Calculated properties

crystal; space group; system; method; remark; result
Co3PtPd intermetallic; #160; (11-20) facet, 7.9 Å slab; LDA; -; work function 4.84 eV
CrRuFeGe; R3m; In substituting for Ge, 1 in 8; LDA; -; calculated gap between filled and empty levels 0.000 eV
Mn3CoNi4Al8 intermetallic; #139; -; MACE-MPA-0 (machine-learned potential); -; "shear modulus (Hill average) 70.51 GPa; Young's modulus (Hill average) 180.3 GPa; highest zone-centre vibration of the computed cell 333.3 cm⁻¹; energy of mixing from MnNiAl2 and CoNiAl2 in the P4/mmm structure 17.95 meV/atom; Poisson's ratio (Hill average) 0.278; longitudinal speed of sound in a polycrystal 6.348 km/s"
LiCa2NSe; C2/m; -; HSE; -; calculated band gap 1.86 eV
titanite-type CaGe2O5; C2/c; Mg substituting for Ge (4-fold site), 12.5% Mg; GGA-PBEsol; -; "net spin moment of the cell 2 μB; largest spin moment on one atom 0.420 μB"
Ta2CN; #187; substitutional phosphorus impurity at the carbon site, 1/8 substitution; MS-B86bl; doubtful: it includes the strain energy of another functional's geometry; substitution energy 0.39 eV
GaAlBN3; #9; neutral aluminum vacancy, calculated in a cell of 36 atoms; optPBE-vdW; doubtful: the moment doesn't fit the electron count, so bands are partly filled on this k-mesh; "net spin moment of the cell 1.953 μB; largest spin moment on one atom 0.433 μB"
Zr6IrSb2 (zirconium iridium antimonide); #157; neutral antimony-on-zirconium antisite defect (14-fold site), 27-atom supercell, referenced to the pure elements; HSE; doubtful: it includes the strain energy of another functional's geometry; formation energy 0.82 eV